| crystal | symmetry | theory | formation energy [eV per atom] |
|---|---|---|---|
| Co2PtGa3 | P4/mmm | r²SCAN | -0.30 |